Computed values

| Compound | Space group | System | Method | Remark | Total magnetic moment per atom [μB per atom] |
|---|---|---|---|---|---|
| VFe3N | P4/mmm | -1% biaxial strain in the (110) plane | DFT (PBEsol) | doubtful | 0.73 |
| Ni₄PdPtFe₂ | Pmmm | - | DFT (PBE) | - | 1.17 |
| SnFe₂SrO₆ | P4/mmm | - | DFT (PBE) | - | 0.68 |
| Co₃PtSiS₂ | R-3m | - | DFT (PBEsol) | - | 0.36 |
| La2FeTiO6 | Fm-3m | - | DFT (PBE) | - | 0.21 |
| FeCoPt2 | Cmmm | +4.5% shear strain between [001] and [010] | DFT (r2SCAN) | - | 1.51 |
| Mn₃Ta₃Sb₂ | Pmm2 | +2.4% isotropic strain within the (010) plane | DFT (PBE) | - | 0.73 |
| FeBr2 | - | sheet, +2% biaxial strain in its plane | DFT-LDA | - | 1.33 |